DFT results

Calculations on HfSiC2 (P3m1) (+2% uniaxial strain along [1-100]) with DFT-PBEsol (remark: doubtful) yield a κL,c(300 K) of 27.10 W m⁻¹ K⁻¹.
With DFT-PBEsol, we obtain for ScInN2 (I-42d) (remark: doubtful) a κL,c(300 K) of 34.05 W m⁻¹ K⁻¹.
Calculations on Cd2SSe (P-4m2) with DFT-PBEsol (remark: doubtful) yield a κL,c(300 K) of 8.458 W m⁻¹ K⁻¹.
Calculations on 2H-LiNbS2 (P63/mmc) with DFT-PBEsol (remark: doubtful) yield a κL,c(300 K) of 3.817 W m⁻¹ K⁻¹.
With DFT-PBEsol, we obtain for LiBGeSe4 (I-4) (remark: doubtful) a κL,c(300 K) of 5.246 W m⁻¹ K⁻¹.
With DFT-PBEsol, we obtain for GaAl2N3 (I4/mmm) (+3% uniaxial strain along [100]) (remark: doubtful) a κL,c(300 K) of 15.26 W m⁻¹ K⁻¹.
With DFT-PBEsol, we obtain for ordered ZnS0.5Te0.5 (P3m1) (remark: doubtful) a κL,c(300 K) of 7.493 W m⁻¹ K⁻¹.
Calculations on AlBAs2 (P3m1) with DFT-PBEsol (remark: doubtful) yield a κL,c(300 K) of 33.73 W m⁻¹ K⁻¹.
With DFT-PBEsol, we obtain for 3R-CuGaO2 (remark: doubtful) a κL,c(300 K) of 41.46 W m⁻¹ K⁻¹.